When Sn on Zn's site next to interstitial H in wurtzite ZnO (P63mc) (net spin 0 μB at charge +3 and 1 μB at charge +2, in a metastable form at charge +3) is calculated with DD-r²SCAN (remark: one charge is never the lowest (negative U); the pair isn't bound at some charges; one vibration describes it poorly; from an extrapolated curve; such values missed their lab check), the Huang–Rhys factor in charge state +2, starting from the geometry of charge state +3 is 21.

We ran r²SCAN+rVV10 on the etch step (*Ge)2(*GeH)Ge(OH) + HBr(g) → (*Ge)2(*GeH)GeBr + H2O(g) (HBr replacing OH) on Ge(100)-(2×1) fully covered by OH–Ge–Ge–H dimers, all oriented the same way within the row (at the Ge that starts bonded to O at 1.80, Ge at 2.44, Ge at 2.45 and Ge at 2.52 Å, whose 1.80 Å bond breaks, 1.28 nm² cell) (remark: not checked against measurements) and found that its relative energy of the separated products (separated reactants = 0) is -0.81 eV, its adsorbed product complex energy with respect to the isolated reactants is -1.43 eV and its desorption energy E_des of the volatile product is 0.62 eV.

When a Si atom (bonded to 1 O at 1.68 Å, 1 Ge at 2.41 Å and 2 Si at 2.41 to 2.58 Å; 1.4 Å from the defect's centre; 0.4 Å into the Si0.5Ge0.5 from the interface) at an O vacancy (charge 0; 0.7 Å into the amorphous SiO2 from the interface) in a stack of SiO2/Si0.5Ge0.5(001) stack with the Si0.5Ge0.5 coherently strained to silicon is calculated with HSE06 ΔSCF (remark: atoms' shifts narrowly missed their lab check; one small model of the interface; the alloy is an ordered stand-in; the frozen core made Si's shifts 12% too large in test molecules), the Si 2p BE shift (reference: mean line position inside defect-free Si0.5Ge0.5) is 1.60 eV.

When CuPd (Pm-3m) (in tension along [100], other stresses relaxed) is calculated with r2SCAN meta-GGA (remark: past the first instability in r2SCAN), the transverse strain along [010] at 3.1% tensile strain is -1.4 %, the transverse strain along [010] at 3.8% tensile strain is -1.7 %, the transverse strain along [010] at 4.4% tensile strain is -1.9 %, the transverse strain along [010] at 5% tensile strain is -2.2 %, the transverse strain along [010] at 5.6% tensile strain is -2.5 % and the transverse strain along [010] at 6.2% tensile strain is -2.8 %.